Compound, System, Theory, Remark, Result
amorphous In-Ga-Zn oxide (In:Ga:Zn = 1:3:2), "Zn atom (bonded to 4 O; 3.91 Å from the defect) at an O vacancy (charge 0; the missing O was bonded to 1 In, 1 Ga and 1 Zn; nearest metals Zn at 1.5 Å, Ga at 1.6 Å, In at 2.5 Å, Ga at 3.1 Å and Ga at 3.1 Å)", HSE06 on r2SCAN geometries, such values missed their lab check; a learned potential made the glass, ⁶⁷Zn NQCC (C_Q) 16.7 MHz
InGaZnO4 (amorphous), "Zn atom (bonded to 4 O at 1.95 to 2.10 Å), defect-free, quenched sample 2", r2SCAN with semicore states, such values missed their lab check; a learned potential made the glass, ⁶⁷Zn NQCC (C_Q) 21.0 MHz
amorphous Ga-Zn mixed oxide with a molar Ga-to-Zn ratio of 1:5, "Zn atom (bonded to 4 O; 3.95 Å from the defect) at an O vacancy (charge 0; the missing O was bonded to 4 Zn; nearest metals Zn at 1.5 Å, Zn at 1.7 Å, Zn at 2.0 Å, Zn at 2.1 Å and Zn at 2.8 Å)", LAK on r2SCAN geometries, such values missed their lab check; a learned potential made the glass, ⁶⁷Zn NQCC (C_Q) -15.0 MHz
amorphous oxide with a metal composition of In:Ga:Zn = 1:3:6, "Zn atom (bonded to 4 O; 3.47 Å from the defect) at an O vacancy (charge 0; the missing O was bonded to 1 In, 2 Ga and 1 Zn; nearest metals Ga at 1.6 Å, Ga at 1.7 Å, Zn at 1.8 Å, In at 2.8 Å and Ga at 3.2 Å)", LAK on r2SCAN geometries, such values missed their lab check; a learned potential made the glass, ⁶⁷Zn NQCC (C_Q) 37.1 MHz
amorphous oxide with a metal composition of In:Ga:Zn = 1:2:1, "Zn atom (bonded to 4 O; 3.73 Å from the defect) at an O vacancy (charge +2; the missing O was bonded to 1 In and 2 Ga; nearest metals In at 1.8 Å, Ga at 1.9 Å, Ga at 2.2 Å, Ga at 3.5 Å and Zn at 3.7 Å)", LAK on r2SCAN geometries, such values missed their lab check; a learned potential made the glass; includes a lasting rearrangement of the glass, ⁶⁷Zn NQCC (C_Q) 35.4 MHz
amorphous In-Zn mixed oxide with a molar In-to-Zn ratio of 1:1, "Zn atom (bonded to 5 O at 1.93 to 2.41 Å), defect-free, quenched sample 1", r2SCAN, such values missed their lab check; a learned potential made the glass, ⁶⁷Zn NQCC (C_Q) 21.7 MHz; asymmetry ηQ of the quadrupole coupling tensor 0.74
amorphous In-Ga-Zn oxide (In:Ga:Zn = 3:1:2), "Zn atom (bonded to 4 O; 2.33 Å from the defect) at interstitial H (charge -1; as a hydroxyl; nearest metals Zn at 2.3 Å, Zn at 2.5 Å, In at 2.6 Å, In at 2.6 Å and In at 2.9 Å)", HSE06 on r2SCAN geometries, "such values missed their lab check; a learned potential made the glass; it may ionize in a larger cell; metals trap two of the electrons, and in HSE06 such forms are almost never as stable as charge +1", ⁶⁷Zn NQCC (C_Q) 17.3 MHz
amorphous oxide with a metal composition of In:Ga:Zn = 2:2:1, "Zn atom (bonded to 4 O; 3.65 Å from the defect) at interstitial H (charge +1; as a hydroxyl; nearest metals In at 2.3 Å, In at 2.6 Å, In at 2.7 Å, In at 2.7 Å and Ga at 3.0 Å)", LAK on r2SCAN geometries, such values missed their lab check; a learned potential made the glass; includes a lasting rearrangement of the glass, ⁶⁷Zn NQCC (C_Q) 29.2 MHz
amorphous In-Ga-Zn oxide (In:Ga:Zn = 1:1:2), "Zn atom (bonded to 4 O at 1.93 to 2.04 Å), defect-free, quenched sample 2", r2SCAN with semicore states, such values missed their lab check; a learned potential made the glass, ⁶⁷Zn NQCC (C_Q) 22.5 MHz
amorphous In-Ga-Zn oxide (In:Ga:Zn = 1:1:4), "Zn atom (bonded to 3 O; to 4 O without the defect; 2.56 Å from the defect) at an O vacancy holding one H (charge +1; as H on metal; the missing O was bonded to 1 Ga and 3 Zn; nearest metals Ga at 1.7 Å, Zn at 1.9 Å, Zn at 2.5 Å, Zn at 2.6 Å and Zn at 3.2 Å)", HSE06 on r2SCAN geometries, such values missed their lab check; a learned potential made the glass; includes a lasting rearrangement of the glass, ⁶⁷Zn NQCC (C_Q) 58.1 MHz
amorphous In-Zn mixed oxide with a molar In-to-Zn ratio of 1:5, "Zn atom (neighbours O at 1.94, 1.94 and 1.95 Å; H at 1.64 Å; nearest metal Zn at 2.97 Å; 1.64 Å from the defect) at interstitial H (charge -1; as H on metal; nearest metals Zn at 1.6 Å, Zn at 1.7 Å, Zn at 2.4 Å, Zn at 2.6 Å and Zn at 3.1 Å)", HSE06 on r2SCAN geometries, such values missed their lab check; a learned potential made the glass; usually not the lowest form at this charge, ⁶⁷Zn NQCC (C_Q) -8.2 MHz; asymmetry ηQ of the quadrupole coupling tensor 0.35
amorphous oxide with a metal composition of In:Ga:Zn = 2:1:2, "Zn atom (bonded to 4 O; 3.60 Å from the defect) at an O vacancy holding one H (charge +1; as H on metal; the missing O was bonded to 2 In and 2 Zn; nearest metals In at 2.1 Å, In at 2.3 Å, Zn at 2.5 Å, Zn at 3.1 Å and In at 3.7 Å)", r2SCAN, such values missed their lab check; a learned potential made the glass, ⁶⁷Zn NQCC (C_Q) 20.8 MHz; asymmetry ηQ of the quadrupole coupling tensor 0.35